Simulation summary

At the SCAN level, ordered Ge0.5Si2.5N4 in Pm, no. 6 ((001) in-plane biaxial strain of -0.8%) shows a calculated E_gap of 4.53 eV.
According to PBE, Ti4C3 in R3m, no. 160 has a ΔH_f of -0.81 eV per atom.
According to PBE, CdZn4Se5 in I-4m2 (+2.4% biaxial strain in the (001) plane) has an out-of-plane strain normal to (001) of -2.858 %.
At the PBEsol level, VZrCN in P4/mmm, no. 123 (remark: doubtful) shows a C13 of 118.2 GPa, a C33 of 497.0 GPa, a C44 of 145.4 GPa, an isotropic Poisson ratio (VRH) of 0.232, a polycrystalline longitudinal sound velocity of 8.823 km/s and a transverse wave speed c_T in a polycrystalline solid of 5.213 km/s.